DFT-r2SCAN predicts that BaMg2AuCd (I4mm, No. 107) has a heat of formation of -0.43 eV atom⁻¹.

DFT-PBEsol gives TaNbB3 (Amm2, No. 38) (superlattice, 1/1 stacking) an electronic density of states near the Fermi level (within about 0.4 eV) of 0.268 states/eV per atom.

DFT-PBEsol gives BaSrCu2Ge4 (Amm2) (1 + 1 superlattice) a heat of formation of -0.45 eV atom⁻¹.

DFT-PBEsol gives CoPdNi6Ge4 (P4mm, No. 99) (superlattice, 1/1 stacking) a volume of 12.3 Å³ per atom.

DFT-HSE06 predicts that TiCoGe (Pnma, No. 62) has an electronic density of states near the Fermi level (within about 0.4 eV) of 0.455 states/eV per atom.

vdW-DF-cx gives YGaGe (P2/m, No. 10) (superlattice, 1/1 stacking) (remark: doubtful: it includes the strain energy of another functional's geometry) a heat of formation of -0.65 eV atom⁻¹.

SevenNet-l3i5 (machine-learned potential) predicts that CoSiGe (P4/nbm, No. 125) (superlattice, 2/2 stacking) has a heat of formation of -0.25 eV atom⁻¹.

DFT (LDA) predicts that Cu5Au5Sn2 (P2_1, No. 4) (superlattice, 2/2 stacking) (remark: doubtful: it includes the strain energy of another functional's geometry) has a heat of formation of -0.01 eV atom⁻¹.

DFT-r2SCAN gives LaAmI6 (P-6, No. 174) (superlattice, 1/1 stacking) a magnetic moment of 0.75 Bohr magnetons per atom.

WC gives BaAu2AlGa (Pmm2, No. 25) (superlattice, 1/1 stacking) a heat of formation of -0.61 eV atom⁻¹.

LAK predicts that Ir3Sn (Pm-3m, No. 221) (remark: doubtful: it includes the strain energy of another functional's geometry) has a heat of formation of 0.06 eV atom⁻¹.

PET-MAD-S 1.6 (machine-learned potential) gives Ba2Ag2In (Immm, No. 71) a volume of 31.6 Å³ per atom.

r2SCAN+rVV10 predicts that Sn2Bi2Te3Se3 (P-1, No. 2) (superlattice, 2/2 stacking) has a density ρ of 6.931 g/cm^3, a mean nearest-neighbour (NN) spacing of 2.866 Å, a lattice parameter along the a axis of 7.304 Å, a lattice constant b of 8.402 Å, a c lattice constant of 10.20 Å and an average distance between Te and its 6 nearest neighbours of 3.270 Å.

WC gives LuScCu2Si2 (P-6m2) (2 + 2 superlattice) (remark: doubtful: it includes the strain energy of another functional's geometry) a heat of formation of -0.67 eV atom⁻¹.

mBEEF gives FeRuN4 (P2_12_12, No. 18) (superlattice, 2/2 stacking) an electronic density of states near the Fermi level (within about 0.4 eV) of 0.468 states/eV per atom.

DFT (LDA) predicts that a 2D sheet of scandium(III) selenide (Sc2Se3) (bilayer, 180° twist, Se above subsurface Se) has a computed lowest direct bandgap of 1.788 eV.

DFT-HSE06 predicts that MgCdZn2Se4 (Pmm2, No. 25) has a computed VBM–CBM gap of 2.28 eV.

DFT-HSE06 gives molybdenum phosphide (MoP) (P6_3/mmc, No. 194) a heat of formation of -0.68 eV atom⁻¹.

DFT-HSE06 gives TiSnO4 (Pca2_1, No. 29) (superlattice, 2/2 stacking) a photon energy at which the absorption coefficient reaches 10 μm⁻¹ of 4.679 eV, a 589 nm reflectivity of 14.22 %, an optical constant n at 589 nm of 2.211, an absorption index k at 589 nm of 0.000, an optical constant n at 193 nm of 2.013 and an absorption index k at 193 nm of 1.139.

LAK gives Mo2S2SeTe (P3m1) a computed VBM–CBM gap of 0.59 eV.

DFT-r2SCAN gives Ta3Rh (Pm-3n) a lattice parameter along the a axis of 5.138 Å, a density ρ of 15.81 g/cm^3, a mean nearest-neighbour (NN) spacing of 2.645 Å and an average distance between Rh and its 12 nearest neighbours of 2.872 Å.

MACE-MPA-0 (machine-learned potential) gives Hf3Al (Pmmn, No. 59) a Hill-averaged shear modulus GH of 47.50 GPa, an E_VRH of 125.0 GPa, a largest normal-mode wavenumber at the simulation cell's Brillouin-zone center of 202.8 cm⁻¹, an isotropic Poisson ratio (VRH) of 0.316, a longitudinal wave speed cL in a polycrystal of 3.920 km s⁻¹ and an isotropic aggregate VS of 2.033 km s⁻¹.

DFT (LDA) predicts that In2Ga2P2AsSb (C2) (1 + 1 superlattice) (remark: doubtful: it includes the strain energy of another functional's geometry) has a heat of formation of -0.20 eV atom⁻¹.

DFT-HSE06 gives SnPbTe2 (P4/mmm, No. 123) (superlattice, 1/1 stacking) a computed VBM–CBM gap of 0.32 eV.